| crystal | space group | system | functional | remark | result |
|---|---|---|---|---|---|
| Ta5Co11 | P4mm, tetragonal | - | DFT-PBEsol | - | volume 12 Å³ per atom |
| NaBiTi2O6 | P4mm, tetragonal | at 4 GPa | DFT (LDA) | doubtful | mean electron effective mass 0.73 electron masses |
| TiMo2 | I4/mmm, tetragonal | - | EAM (force field) | - | shear modulus (Hill average) 96.14 GPa; Young's modulus (Hill average) 248.8 GPa; elastic constant C11 329.6 GPa; elastic constant C12 146.4 GPa; elastic constant C13 144.0 GPa; elastic constant C33 289.4 GPa |
| TiSTe | - | atomically thin sheet, on the lattice of HfSTe | HSEsol | - | calculated smallest direct gap 0.543 eV |